With PW6B95-D3(BJ)//ωB97X-D3(BJ), we obtain for the entrance-channel complex of the gas-phase MoO2Cl2 + CH3OH → MoO2(CH3O)Cl + HCl protolysis (spin-zero state) (remark: not checked against measurements) a ΔH_298 with respect to the isolated reactants of -42.3 kJ/mol.